Calculated properties

| Crystal | System | Functional | Remark | Relative Gibbs energy of the post-reaction complex (25 °C, separated reactants as zero) [kJ mol⁻¹] |
|---|---|---|---|---|
| Al–O bond cleavage in Al(OH)F(H2O)-OAl(OH)2(H2O) (a cluster model of Al2O3) by HF2⁻ in aqueous solution | with 3 extra explicit water molecules and 1 M etchant, route where the new group first attaches to the metal | r2SCAN-D4/SMD//B3LYP-D4 | this method missed its lab check; includes the metal's uptake of water; the metal may hold too few waters; forms with a further bridge, which can be much lower, were left out | -67.8 |
| aqueous cleavage of the Si-O bond of Si(OH)2-O in the ring Si(OH)2O(Si(OH)2O)3 (a cluster model of SiO2) by HF | plus 3 explicit H2O, etchant conc. 1 M, proceeding associatively | LC-ωPBE-D3(BJ)/SMD//B3LYP-D4 | this method missed its lab check | -2.9 |
| the aqueous cleavage of the Y-O bond of YCl2(H2O)-OY(OH)2(H2O) (a cluster model of Y2O3) by H3PO4 | 3 further explicit waters, etchant at 1 mol/L, a path on which the metal first binds the new group | r2SCAN-D4/SMD//B3LYP-D4 | this method missed its lab check; includes the metal's uptake of water; the metal may hold too few waters; forms with a further bridge, which can be much lower, were left out | -143.9 |
| aqueous Si-N bond scission in Si(NHSiH3)2(OH)-NHSiH3 (a cluster representing silicon nitride) by HF in the presence of H3O⁺ | with 3 extra water molecules treated explicitly, 1 mol L⁻¹ preassembled etchant, via an associative pathway | ωB97M-V/SMD//B3LYP-D4 | this method missed its lab check | -60.7 |
| Si–Ge bond-breaking step for Si(OSiH3)2(GeH3)-GeH3 + HF2⁻ in aqueous solution (cluster model of the SiGe underlying the native oxide) | plus 3 explicit H2O, etchant conc. 1 M, proceeding associatively | ωB97M-V/C-PCM//B3LYP-D4 | this method missed its lab check | -99.1 |
| cleavage of the Ge-H bond in GeH(GeH3)(OH)-H (Ge cluster model) by aqueous OH⁻ | plus 3 explicit H2O, etchant conc. 1 M, proceeding associatively | ωB97M-V/C-PCM//B3LYP-D4 | this method missed its lab check | 0.9 |
| HF-induced Zr–O bond scission in Zr(OH)3-OSi(OH)3 (a cluster representing zirconium silicate) in water | with 3 extra explicit water molecules and 1 M etchant, route where the new group first attaches to the metal | r2SCAN-D4/SMD//B3LYP-D4 | this method missed its lab check; includes the metal's uptake of water; the metal may hold too few waters; forms with a further bridge, which can be much lower, were left out | -58.3 |
| the aqueous cleavage of the Si-N bond of SiF3-NHSiH3 (a cluster model of silicon nitride) by HF2⁻ with NH4⁺ | 3 further explicit waters, etchant at 1 mol/L, its parts already together, associative path | PBE0-D3(BJ)/SMD//B3LYP-D4 | this method missed its lab check | -62.2 |
| HCl-mediated Si–O bond scission in the SiO2 model cluster Si(OSiH3)F2-OSiH3 in water | with 3 extra water molecules treated explicitly, 1 mol L⁻¹ preassembled etchant, via an associative pathway | PBE0-D3(BJ)/SMD//B3LYP-D4 | this method missed its lab check | 69.1 |
| aqueous cleavage of the Si-O bond of Si(OH)2F-OSi(OH)3 (a cluster model of SiO2) by water (helped by acetic acid) | plus 3 explicit H2O, etchant conc. 1 M, proceeding associatively | PBE0-D3(BJ)/SMD//B3LYP-D4 | this method missed its lab check | 13.5 |
| Si–N bond cleavage in Si(OH)3-NH2 (a silicon nitride cluster model) by OH⁻ with N(CH3)4⁺ in aqueous solution | with 3 extra water molecules treated explicitly, 1 mol L⁻¹ preassembled etchant, via an associative pathway | ωB97M-V/SMD//B3LYP-D4 | this method missed its lab check | -60.3 |
| Si–O bond cleavage in Si(OSiH3)2(OH)-OSiH3 (a cluster model of SiO2) by HF2⁻ in aqueous solution | plus 3 explicit H2O, etchant conc. 1 M, proceeding associatively | r2SCAN-D4/SMD//B3LYP-D4 | this method missed its lab check | 16.1 |
| Si–N bond cleavage by aqueous H2F3⁻ in the silicon nitride cluster model Si(NH2)3-NHSiH3 | plus 3 explicit H2O, etchant conc. 1 M, proceeding associatively | LC-ωPBE-D3(BJ)/SMD//B3LYP-D4 | this method missed its lab check | -66.7 |
| aqueous cleavage of the Si-Si bond of Si(OSiH3)(SiH3)(OH)-SiH3 (a cluster model of silicon with oxygen) by HF2⁻ | plus 3 explicit H2O, etchant conc. 1 M, proceeding associatively | LC-ωPBE-D3(BJ)/SMD//B3LYP-D4 | this method missed its lab check | -100.6 |
| aqueous cleavage of the Si-Si bond of Si(SiH3)(CH3)(OH)-SiH3 (a cluster model of silicon with carbon) by F⁻ | plus 3 explicit H2O, etchant conc. 1 M, proceeding associatively | PBE0-D3(BJ)/SMD//B3LYP-D4 | this method missed its lab check | -45.2 |
| aqueous Si-N scission with the HF/H3O⁺ pair as the etchant (Si(OH)3-NHBH2 cluster for SiBN) | with 3 extra water molecules treated explicitly, 1 mol L⁻¹ preassembled etchant, via an associative pathway | ωB97M-V/SMD//B3LYP-D4 | this method missed its lab check | -46.4 |
| Si nitride Si-N bond cleavage by F⁻ (Si(OH)2F-NHSiH3 cluster, water as solvent) | plus 3 explicit H2O, etchant conc. 1 M, proceeding associatively | ωB97M-V/C-PCM//B3LYP-D4 | this method missed its lab check | -25.1 |
| Si–Ge bond cleavage in SiH2(OH)-Ge(GeH3)3 (a cluster model of SiGe) by F⁻ in aqueous solution | plus 3 explicit H2O, etchant conc. 1 M, proceeding associatively | LC-ωPBE-D3(BJ)/SMD//B3LYP-D4 | this method missed its lab check | -20.2 |
| aqueous cleavage of the Si-Si bond of Si(NH2)3-SiH3 (a cluster model of silicon-rich nitride) by HF | plus 3 explicit H2O, etchant conc. 1 M, proceeding associatively | LC-ωPBE-D3(BJ)/SMD//B3LYP-D4 | this method missed its lab check | -146.5 |
| the aqueous cleavage of the Si-Si bond of SiH2(SiH3)-SiH3 (a cluster model of silicon) by NH2O⁻ | 3 further explicit waters, etchant at 1 mol/L, associative path | r2SCAN-D4/SMD//B3LYP-D4 | this method missed its lab check | -49.1 |
| the aqueous cleavage of the Si-N bond of SiH(NH2)2-NHSiH3 (a cluster model of hydrogen-rich nitride or polysilazane) by water (helped by H3PO4) | 3 further explicit waters, etchant at 1 mol/L, associative path | ωB97M-V/C-PCM//B3LYP-D4 | this method missed its lab check | -84.7 |
| the aqueous cleavage of the Si-O bond of Si(OH)2F-OSiH3 (a cluster model of SiO2) by HF with acetic acid | 3 further explicit waters, etchant at 1 mol/L, its parts already together, associative path | LC-ωPBE-D3(BJ)/SMD//B3LYP-D4 | this method missed its lab check | 20.9 |
| the aqueous cleavage of the Y-O bond of Y(OH)F(H2O)-OY(OH)2(H2O) (a cluster model of Y2O3) by H3PO4 | 3 further explicit waters, etchant at 1 mol/L, a path on which the metal first binds the new group | ωB97M-V/SMD//B3LYP-D4 | this method missed its lab check; includes the metal's uptake of water; the metal may hold too few waters; forms with a further bridge, which can be much lower, were left out | -144.4 |
| Si-N bond breaking by H2O, with assistance from H3PO4, in the water-solvated Si(CH3)2(NH2)-NHSiH3 cluster model of SiCN | plus 3 explicit H2O, etchant conc. 1 M, proceeding associatively | LC-ωPBE-D3(BJ)/SMD//B3LYP-D4 | this method missed its lab check | -45.1 |